First-principles data

Sn(OH)F in P212121, #19
functional: r2SCAN+rVV10
enthalpy of formation: -1.7 eV per atom

ZrVC2 in P63/mmc
functional: r²SCAN
enthalpy of formation: -0.6 eV per atom

CuCrO4 (copper(II) chromate) in P-1, #2
functional: r2SCAN+U+rVV10
enthalpy of formation: -1.3 eV per atom

V2SiS4 in Pnma, #62
functional: r2SCAN+rVV10
enthalpy of formation: -1.1 eV per atom